Computed values

an O vacancy near the interface of m-HfO2(001) on a-SiO2 (site 2.5 Å inside monoclinic HfO2, counted from interface 1, coordinated to 4 Hf) was studied in HISS (remark: one site in one model; a metastable level in HSE06; the same calculation in HSE06 missed its lab check), where its E(+2/+1) − Ev, m-HfO2 equals 4.18 eV and its E(+1/0) − Ev, m-HfO2 equals 4.08 eV.
Within ωB97M-V/C-PCM//B3LYP-D4, Si–Si bond rupture in aqueous medium with OH⁻ as the etching species (silicon represented by the cluster Si(SiH3)F2–SiH3) (plus 3 explicit H2O, etchant conc. 1 M, proceeding associatively) (remark: this method missed its lab check) is found to have an overall free-energy barrier ΔG‡ (25 °C, largest climb from the reactants or any earlier minimum) of 39.7 kJ mol⁻¹ and a log10 of the Eyring rate constant per bond (s⁻¹) at 25 °C and 1 M etchant of 5.8.